{"formula": "ditantalum pentoxide", "sg": "Pmmn", "xc": "PBE", "electron band mass [m_e]": 0.48}
{"formula": "InGa2P3", "sg": "P63mc", "xc": "PBEsol", "bulk modulus K [GPa]": 76}
{"formula": "GaSr₂AsN₄", "sg": "P4mm", "xc": "PBEsol", "crystal density [g cm⁻³]": 5.550, "average distance from each atom to its closest neighbor [angstrom]": 2.049, "lattice constant a [angstrom]": 3.811, "c-axis lattice parameter [angstrom]": 7.744, "mean first-shell distance at the As site [angstrom]": 1.772}
{"formula": "VNbO₅", "sg": "Cm", "case": "+4.5% shear strain between [010] and [100]", "xc": "PBE", "E_strain [meV atom⁻¹]": 2.298, "shear stress σs [GPa]": 1.217}
{"formula": "Zn2GaAl3O8", "sg": "Cm", "case": "+0.75% biaxial strain in the (001) plane", "xc": "PBE", "E_strain [meV atom⁻¹]": 0.769, "mean in-plane normal stress in the tension-positive convention [GPa]": 1.767}
{"formula": "HfNb₃O₈", "sg": "C222", "case": "on the lattice of Nb3VO8", "xc": "WC", "average DOS within approximately ±0.4 eV of the Fermi level [states/eV per atom]": 0.298}
{"formula": "ReMoC₂Se₂", "sg": "P2/m", "xc": "LDA", "formation energy [eV atom⁻¹]": 0.63}
{"formula": "InGeSbTe4", "sg": "I-4m2", "xc": "SevenNet-0 (machine-learned potential)", "cell volume per atom [Å^3/atom]": 32.0}